At the r2SCAN level, Fe hopping between interstitial positions in orthorhombic RhSi in Pnma (axes b < a < c) shows a Bader charge of Fe (at the transition state) of 0.27 e, a magnetic moment of Fe (at the transition state) of 2.67 μB, a relaxation volume (at the transition state) of 15.6 Å³, a shortest Fe-Si distance (at the transition state) of 2.24 Å and a shortest Fe-Rh distance (at the transition state) of 2.40 Å.

At the r2SCAN level, vacancy-mediated migration of Fe in cubic Au in Fm-3m (on Au's site, paired with a vacancy of Au) shows a Bader charge of Fe (at the transition state) of 0.89 e, a magnetic moment of Fe (at the transition state) of 3.29 μB, a relaxation volume (at the transition state) of -6.9 Å³ and a shortest Fe-Au distance (at the transition state) of 2.59 Å.

At the r2SCAN level, Fe migration by the vacancy mechanism in V2N in P-31m (on V's site, paired with a vacancy of V) shows a Bader charge of Fe (at the transition state) of 0.22 e, a magnetic moment of Fe (at the transition state) of 2.06 μB, a relaxation volume (at the transition state) of -1.3 Å³, a shortest Fe-N distance (at the transition state) of 1.94 Å and a shortest Fe-V distance (at the transition state) of 2.29 Å.

At the r2SCAN level, a Fe dopant on a N site (Fe_N) in hexagonal Ta5N6 in P63/mcm shows a Bader charge of Fe of 0.47 e, a magnetic moment of Fe of 2.77 μB, a relaxation volume of 2.1 Å³, a shortest Fe-N distance of 2.21 Å and a shortest Fe-Ta distance of 2.61 Å.